DFT results

compound	symmetry	system	theory	remark	result	measured
stillwellite-type barium borophosphate	-	-	HSE06+BSE	-	reflectivity R(λ = 589 nm) 7.221 %; n(589 nm) 1.735	-
orthorhombic Ga2 In2 P5 Y1	Immm	-	MACE-MPA-0 (machine-learned potential)	-	lowest zone-centre optic mode frequency (negative when imaginary) -129.0 cm^-1	-
orthorhombic Au1 Rb1 Se1	Cmcm	+2% biaxial strain in the (001) plane	PBEsol	-	calculated smallest valence-to-conduction band gap at the same k-point 1.929 eV	-
hexagonal Ag1 Cu1 Rb2 Te2	P-6m2	on the lattice of K2AgCuTe2	r²SCAN	-	B0 38 GPa	-
Ag3TeS3F	R3m	-	SevenNet-l3i5 (machine-learned potential)	without LO-TO splitting	highest phonon wavenumber at q = 0 (without LO–TO splitting) 337 cm^-1	-
Tc3Si2Te6	P-31c	-	PBEsol	doubtful: a missing or small moment may come from starting with too little spin, or none	near-Fermi-level density of states (DOS, window half-width ≈ 0.4 eV) 0.690 states/eV per atom	-
monoclinic ordered Hf0.5Ti0.5S2	C2/m	-	LDA	-	volume 18.8 Å^3/atom	-
cubic Ge1 Hf1 O3	Pm-3m	at 12 GPa	LDA	-	calculated smallest valence-to-conduction band gap at the same k-point 1.879 eV	-
CeTeF	P4/nmm	-	PBEsol	-	formation energy -2.46 eV/atom	-
tetragonal Ba1 Sr5	P4/mmm	-	PBEsol	-	theoretical density 3.044 g/cc; ⟨dNN⟩ 4.067 Å; cell parameter a 4.712 Å; lattice parameter c 14.14 Å; average distance from the Ba site to its 8 nearest neighbors 4.129 Å	-
tetragonal Bi2 Ge1 Hg1	I-42d	-1.6% uniaxial strain along [110]	r²SCAN	-	near-Fermi-level density of states (DOS, window half-width ≈ 0.2 eV) 0.148 states/eV per atom; strain energy per atom 1.206 meV atom⁻¹; σ_uniaxial (tensile > 0) -0.650 GPa	-
cubic germanium monoselenide	-	-	LDA	-	formation energy -0.27 eV/atom	GeSe (Pnma): formation enthalpy -50.3 kJ/mol, or -0.26066 eV/atom (298.15 K)
rhombohedral Mo6 S8 U1	R-3	+3% biaxial strain in the (10-10) plane	PBEsol	-	near-Fermi-level density of states (DOS, window half-width ≈ 0.4 eV) 0.567 states/eV per atom; degree of spin polarisation around EF 69.46 %; strain energy per atom 20.28 meV atom⁻¹; ⟨σ∥⟩ (tension positive) 5.943 GPa	-
hexagonal ordered Hf0.5Zr0.5C	P-6m2	-	WC	-	near-Fermi-level density of states (DOS, window half-width ≈ 0.4 eV) 0.181 states/eV per atom	-
orthorhombic Ge1 Pt2 Si1 Ta2	Pmc2_1	-	r²SCAN	-	formation energy -0.60 eV/atom	-
Pt3PdGe4	Pm	on the lattice of Pt3NiGe4	r²SCAN	-	B0 191 GPa	-